Calculated properties

Ga7P5As2 (R3m) (in the Al7P5As2 lattice) was studied in HSE06 hybrid DFT, where its calculated bandgap equals 1.93 eV.